Crystal	Symmetry	Functional	Result
Sc3Cu	Pnma, no. 62	r2SCAN	Fermi-level density of states 0.38 per eV per atom
C14H11KO4	C2/c, no. 15	r²SCAN+rVV10	3p orbital population per K atom (occupied states) 6.0; occupied K 3p band centre relative to the VBM -11.34 eV; 1s orbital population per H atom (occupied states) 0.7; occupied H 1s band centre relative to the VBM -5.40 eV; 2p orbital population per C atom (occupied states) 2.7; occupied C 2p band centre relative to the VBM -4.24 eV
CuSe2	C2/m	r2SCAN	ε2 at 3 eV excluding the intraband (Drude) term 8.5; ε2 at 5 eV excluding the intraband (Drude) term 6.3
YMgZn10	Pmmm, no. 47	r2SCAN	ε2 at 0.5 eV excluding the intraband (Drude) term 59; ε2 at 0.75 eV excluding the intraband (Drude) term 58; ε2 at 1 eV excluding the intraband (Drude) term 44; ε2 at 1.25 eV excluding the intraband (Drude) term 33; ε2 at 1.5 eV excluding the intraband (Drude) term 29; ε2 at 2 eV excluding the intraband (Drude) term 28
BaCo2Sn2	C2/c, no. 15	r2SCAN	average Ba Bader charge 1.28 e; average Co Bader charge -0.25 e; average Sn Bader charge -0.39 e
YCu12	I4/mmm, no. 139	r2SCAN	ε2 at 3 eV excluding the intraband (Drude) term 12; ε2 at 5 eV excluding the intraband (Drude) term 4.5
CaAg7Ga5	Imm2, no. 44	r2SCAN	perceptual lightness L* 89; a* value -1; CIELAB b* (+ yellow, − blue) 3; C*ab 4
Rb5PdAs2	P63/mmc, no. 194	r²SCAN+rVV10	enthalpy of formation -0.4 eV atom⁻¹